According to ωB97M-V//ωB97X-D3(BJ), the gas-phase dissociation Hf(OMe)4(py)⁺ → Hf(OMe)4⁺ + pyridine (py: pyridine) (remark: not checked against measurements) has a dissociation energy at 0 K of 1.88 eV.

At the ωB97M-V//ωB97X-D3(BJ) level, the gas-phase dissociation Mo(C2Me2)(CO)5⁻ (in loosely held pieces) → Mo(C2Me2)(CO)4⁻ + CO (C2Me2: 2-butyne) (remark: not checked against measurements) shows a dissociation energy at 0 K of 0.89 eV.

According to ωB97M-V//ωB97X-D3(BJ), the gas-phase dissociation ScH(OiPr)2⁺ (rearranged) → Sc(OiPr)2 + H⁺ (remark: not checked against measurements) has a dissociation energy at 0 K of 9.27 eV.

At the ωB97M-V//ωB97X-D3(BJ) level, the gas-phase dissociation La(NMe2)2(OH)⁺ → La(NMe2)2 + OH⁺ (remark: not checked against measurements) shows a dissociation energy at 0 K of 11.70 eV.

At the ωB97M-V//ωB97X-D3(BJ) level, the gas-phase dissociation V(SMe)4⁺ → V(SMe)3 + SMe⁺ (rearranged) (remark: not checked against measurements; far from the other functionals; the double hybrid and the other functionals disagree) shows a dissociation energy at 0 K of 2.59 eV.

According to ωB97M-V//ωB97X-D3(BJ), the gas-phase dissociation Y(NHMe)3⁺ → Y(NHMe)2⁺ + NHMe (remark: not checked against measurements) has a dissociation energy at 0 K of 1.74 eV.

According to ωB97M-V//ωB97X-D3(BJ), the gas-phase dissociation VCl3(OtBu)⁺ → VCl2(OtBu)⁺ + Cl (remark: not checked against measurements) has a dissociation energy at 0 K of 2.87 eV.

According to ωB97M-V//ωB97X-D3(BJ), the gas-phase dissociation TiCp(NMe2)⁺ (rearranged) → TiCp + NMe2⁺ (rearranged) (remark: not checked against measurements; a ground state's spin is unsure) has a dissociation energy at 0 K of 3.81 eV.

According to ωB97M-V//ωB97X-D3(BJ), the gas-phase dissociation GaMe3(py)⁺ → GaMe3 + pyridine⁺ (py: pyridine) (remark: not checked against measurements) has a dissociation energy at 0 K of 2.45 eV.

According to ωB97M-V//ωB97X-D3(BJ), the gas-phase dissociation HfCl4(NCMe)⁻ (rearranged) → HfCl3(NCMe) + Cl⁻ (NCMe: acetonitrile) (remark: not checked against measurements; the ion may have a lower form) has a dissociation energy at 0 K of 2.30 eV.

At the ωB97M-V//ωB97X-D3(BJ) level, the gas-phase dissociation SMe⁺ (rearranged) → H2CS⁺ + H (parent molecule: methanethiyl radical) (remark: not checked against measurements) shows a dissociation energy at 0 K of 3.63 eV.

According to ωB97M-V//ωB97X-D3(BJ), the gas-phase dissociation MnEt(CO)5⁺ → MnEt(CO)4 + CO⁺ (remark: not checked against measurements; the double hybrid and the other functionals disagree) has a dissociation energy at 0 K of 7.26 eV.

According to ωB97M-V//ωB97X-D3(BJ), the gas-phase dissociation Zr(tBu)(OMe)3⁺ → Zr(tBu)(OMe)2⁺ + OCH3 (remark: not checked against measurements) has a dissociation energy at 0 K of 3.61 eV.

At the ωB97M-V//ωB97X-D3(BJ) level, the gas-phase dissociation CrO2(OEt)2⁺ → CrO2(OEt) + OEt⁺ (rearranged) (remark: not checked against measurements; the double hybrid and the other functionals disagree; the ion is at best metastable) shows a dissociation energy at 0 K of -0.71 eV.

At the ωB97M-V//ωB97X-D3(BJ) level, the gas-phase dissociation Ti(NHMe)(NMe2)3⁻ → Ti(NMe2)3⁻ + NHMe (remark: not checked against measurements; a ground state's spin is unsure) shows a dissociation energy at 0 K of 3.90 eV.

At the ωB97M-V//ωB97X-D3(BJ) level, the gas-phase dissociation As(iPr)3⁺ → As(iPr)2 + iPr⁺ (remark: not checked against measurements) shows a dissociation energy at 0 K of 2.30 eV.